Simulation summary

Formula, Symmetry, Case, Theory, Remark, Result
cadmium telluride, "F-43m, cubic", fully relaxed (110)[001] shear deformation, r²SCAN, -, "lowest phonon frequency (over a small supercell's wavevectors without the translations, negative if imaginary, at 24.5% shear strain) 0.75 THz"
NbAl3, I4/mmm, "D022 structure, under a constant hydrostatic tension of 2 GPa, in tension along [001], other stresses relaxed, stress and strain counted from the hydrostatic state", r²SCAN, -, "lowest phonon frequency (over a small supercell's wavevectors without the translations, negative if imaginary, at 12.5% tensile strain) 2.39 THz; lowest phonon frequency (over a small supercell's wavevectors without the translations, negative if imaginary, at 15% tensile strain) 1.18 THz"
osmium, "P63/mmc, hexagonal", under [10-10] uniaxial tensile stress, r²SCAN, past the first instability in r2SCAN, "lowest phonon frequency (over a small supercell's wavevectors without the translations, negative if imaginary, at 15% tensile strain) -1.45 THz"
platinum dialuminide, "Fm-3m, cubic", "CaF2-type, under pure shear stress on (001) along [100]", r²SCAN, past the first instability in r2SCAN, "lowest phonon frequency (over a small supercell's wavevectors without the translations, negative if imaginary, at 8.8% shear strain) -0.53 THz"
InAs, F-43m, in hydrostatic tension, r²SCAN, -, "lowest phonon frequency (over a small supercell's wavevectors without the translations, negative if imaginary, at 12% mean linear strain) 1.51 THz"
palladium monosilicide, "Pnma, orthorhombic", "MnP prototype, b < a < c setting, pure shear stress on (001) along [010], other strains free to relax", r²SCAN, the structure may change to another form before the highest stress, "lowest phonon frequency (over a small supercell's wavevectors without the translations, negative if imaginary, at 14% shear strain) 1.21 THz"
AuSn, P63/mmc, "NiAs-type structure, in shear on (0001) along [2-1-10], other stresses relaxed", r²SCAN, past the first instability in r2SCAN, "lowest phonon frequency (over a small supercell's wavevectors without the translations, negative if imaginary, at 17.5% shear strain) -0.34 THz; lowest phonon frequency (over a small supercell's wavevectors without the translations, negative if imaginary, at 21% shear strain) -0.92 THz"